First-principles data

zinc-blende GaAs (F-43m), vacancy of As next to interstitial H, net spin 0 μB at charge 0 and 1 μB at charge -1, in a metastable form at charge 0 and -1 by HISS (remark: one charge is never the lowest (negative U); this method missed its lab check) => ε(0/-) − E_v 1.43 eV, E_c − ε(0/-) 0.29 eV
sinoite (disilicon dinitride oxide), Al_Si-B_Si associate, lowest formation energy configuration for each q by r²SCAN (remark: its two charges lie on unlike sites or axes; one charge would lose its carrier to a band; not checked against measurements) => ε(+/0) − E_v -0.23 eV, pressure coefficient of ε(+1/0) − E_V 15 meV/GPa, linear pressure coefficient of E_CBM − ε(+1/0) 51 meV/GPa
an adatom of I on free-standing monolayer 2H-MoTe2 by HSE06 (remark: such values missed their lab check) => ε(+/0) − E_v 0.20 eV, E_c − ε(+/0) 1.37 eV, charge-state transition energy E(+1/0) on the absolute vacuum scale -5.02 eV, ε(0/-) − E_v 0.80 eV, E_c − ε(0/-) 0.77 eV, charge-state transition energy E(0/-1) on the absolute vacuum scale -4.42 eV
GaAl7N8 (Cm), interstitial Pd, an ordered alloy by r²SCAN with HSE06 band edges (remark: a lower state may be missing; less sure for a partly filled d or f shell; the host's gap may be too narrow) => ε(-/2-) − E_v 4.90 eV, E_c − ε(-/2-) 0.33 eV